Simulation summary

Compound  Space group  System  Theory  Remark  Result
H-terminated Si(001)-(2×1)  -  reaction Sn (second layer) + Si (top layer) → Sn (top layer) + Si (second layer) (direct exchange between the top two layers; the two bonded atoms swap places directly, with no adatom or vacancy to help), 2.36 nm² surface cell  HSE06-D3(BJ)//r2SCAN+rVV10 with a ωB97M-V cluster correction  not checked against measurements  energy of reaction 0.10 eV
solid V(thd)2O  -  molecular crystal, space group P21, 2 formula units per primitive cell, an ordered model of a disordered crystal  rev-vdW-DF2  -  mean V–O bond distance 1.901 angstrom; shortest intermolecular oxygen–hydrogen contact distance 2.38 angstrom; shortest intermolecular carbon–hydrogen contact distance 2.76 angstrom; closest intermolecular H···H contact 2.22 angstrom; shortest intermolecular vanadium–carbon contact distance 4.07 angstrom
reaction CH3CCH(a) → CH3CC(a) + H(a) on RhSi(011) in the MnP structure with Si termination (axes b < a < c)  -  -  RPBE//rev-vdW-DF2  -  activation energy from the adsorbed reactant 1.28 eV; energy of the activated complex relative to the reactant in the gas phase -0.02 eV
N2 adsorption on the bare alpha-quartz SiO2(0001) slab capped by siloxane bridges  -  adsorbed as the whole molecule, 0.70 per square nanometre  HSE06-D3//r2SCAN+rVV10  not checked against measurements  adsorption energy, defined as E(adsorbate/surface) − E(surface) − E(free adsorbate) -0.14 eV
rutile SnO2  P42/mnm  Mn on Sn's site, in its lowest form at each charge  DD-r2SCAN  the supercell may bias an open shell's anisotropy; not checked against measurements  algebraically smallest eigenvalue of P_ij, the elastic dipole tensor, in the 0 charge state (positive if the crystal expands) -15.2 eV; median of the three elastic dipole tensor eigenvalues for the defect with charge 0 (positive when the crystal tends to expand) -12.3 eV; highest principal component of the elastic dipole tensor, P_max (charge state 0, positive for expansion of the host) -10.3 eV
gas-phase reaction [Hf(OH)4]2 → 2 Hf(OH)4  -  -  a collision-limit estimate on r2SCAN-D4//PBE0-D3(BJ)  not checked against measurements  log10 of the upper limit to the high-pressure-limit rate constant (s⁻¹) at 200 °C 5.6; log10 of the upper limit to the high-pressure-limit rate constant (s⁻¹) at 300 °C 8.4; log10 of the upper limit to the high-pressure-limit rate constant (s⁻¹) at 400 °C 10.3
CuAu-ordered AlAs2Ga  -  Na replacing Al, alloy with an ordered atomic arrangement  HSE06  may be too deep  photoluminescence linewidth at room temperature for recombination of a conduction-band electron with the defect in charge state -1 0.28 eV
L21 Cu2InSc  -  monocrystalline, zero surface specularity, mean over crystallographic orientations  r2SCAN + SOC + a Boltzmann size-effect model  not checked against measurements; its bulk resistivity comes from a calculation that missed its lab check  295 K resistivity of a 5 nm-thick film 27.9 μΩ-cm; 295 K resistivity of a 10 nm-thick film 21.1 μΩ-cm; 295 K resistivity of a 20 nm-thick film 17.5 μΩ-cm; 295 K resistivity of a 50 nm-thick film 15.4 μΩ-cm
Co at the coincidence interface of Cu(111) with Ta-terminated WC-type TaN(0001)  -  one solute atom per 0.66 nm², matched at 4:3 surface cells, rotated by 30°, TaN strained by -0.6% and -0.6%  r2SCAN  this method missed its lab check; an idealized interface, with no sites tried inside the TaN; the host has moments that may be an artifact; the conductor would break within itself first  solute-induced change in the work of separation per solute atom in the Rice-Wang model, solute on the TaN side after fracture (negative = embrittling) -0.12 eV; shift in the work of separation per unit interface area due to segregation, for cleavage leaving the solute on TaN -0.03 J/m2
clean Si0.5Ge0.5(100)-p(2×2) with buckled dimers  -  reaction Ge2H6 → GeH2(GeH3)* + H*, 1.22 nm² supercell  optB88-vdW//r2SCAN+rVV10  not checked against measurements; one random arrangement of the alloy  reaction energy with the products still adsorbed, referenced to the separated reactants -1.91 eV
t-phase HfO2 (P42/nmc) with 6.25% Al (cation-site basis) and 1.56% compensating O vacancies (O-site basis)  -  coherent with the (001) plane of the polar phase at 0% biaxial strain, in its own most stable orientation, one SQS supercell (Hf30Al2O63)  r2SCAN+rVV10  not checked against measurements; the tetragonal cell is distorted, and is tetragonal only on average  shortest edge length of the pseudo-cubic unit cell 4.998 angstrom; intermediate axis length of the pseudocubic unit cell 5.053 angstrom; largest pseudocubic lattice parameter 5.223 angstrom
the gas-phase ion-pair formation e⁻ + NiPr → iPr⁻ + N⁺ + e⁻  -  parent molecule: isopropylnitrene  r2SCAN-D4//ωB97X-D3(BJ)  not checked against measurements  thermodynamic threshold energy at 0 K 18.23 eV